Computed values

formula  system  functional  result
polar orthorhombic (Pca21) Hf$_{0.5}$Zr$_{0.5}$O$_{2}$ with Y on 6.25% of the cation sites and compensating vacancies on 1.56% of the O sites  -2% biaxial strain relative to the polar phase's (111) plane, lowest-energy orientation for this phase, one Hf$_{15}$Zr$_{15}$Y$_{2}$O$_{63}$ SQS cell  r²SCAN+rVV10  effective coordination number of Y 6.4; mean bond length of Y 2.241 Å; effective coordination number of Hf 6.7; mean bond length of Hf 2.117 Å; effective coordination number of Zr 6.6; mean bond length of Zr 2.129 Å
antipolar orthorhombic (Pbca) ZrO2 with Y on 6.25% of the cation sites and compensating vacancies on 1.56% of the O sites  clamped to the polar phase's (001) plane at +3% biaxial strain, in its own lowest orientation, one quasi-random Zr30Y2O63 cell  r²SCAN+rVV10  effective coordination number of Y 6.4; mean bond length of Y 2.282 Å; effective coordination number of Zr 6.7; mean bond length of Zr 2.166 Å; effective coordination number of O 3.4; mean bond length of O 2.168 Å